Simulation summary

When YSn$_{2}$TaO$_{6}$ (yttrium tin tantalum oxide) (space group No. 225) is calculated with r2SCAN, the density-of-states mass of the electrons is 0.62 mₑ, the electron mass in the lightest direction is 0.29 mₑ, the electron mass in the heaviest direction is 0.29 mₑ, the electrons' distance to the next band at their edge is 1.76 eV, the density-of-states mass of the holes is 1.18 mₑ and the hole mass in the lightest direction is 0.49 mₑ.
We ran r²SCAN+rVV10 on VSeS3 (space group P-1) and found that its density-of-states mass of the electrons is 4.19 mₑ, its electron mass in the lightest direction is 0.71 mₑ, its electron mass in the heaviest direction is 5.14 mₑ, its electrons' distance to the next band at their edge is 0.36 eV, its density-of-states mass of the holes is 4.56 mₑ and its hole mass in the lightest direction is 1.31 mₑ.
When Cu$_{2}$CdO$_{2}$ (copper cadmium oxide) (space group No. 21) is calculated with r2SCAN, the density-of-states mass of the electrons is 1.20 mₑ, the electron mass in the lightest direction is 0.448 mₑ, the electron mass in the heaviest direction is 2.471 mₑ, the electrons' distance to the next band at their edge is 1.69 eV, the density-of-states mass of the holes is 0.90 mₑ and the hole mass in the lightest direction is 0.251 mₑ.
When TlBa$_{2}$Nb$_{3}$O$_{10}$ (thallium barium niobium oxide) (space group No. 123) is calculated with r2SCAN, the density-of-states mass of the electrons is 0.88 mₑ, the electron mass in the lightest direction is 0.30 mₑ, the electrons' distance to the next band at their edge is 0.50 eV, the density-of-states mass of the holes is 3.97 mₑ, the hole mass in the lightest direction is 1.46 mₑ and the holes' distance to the next band at their edge is 0.00 eV.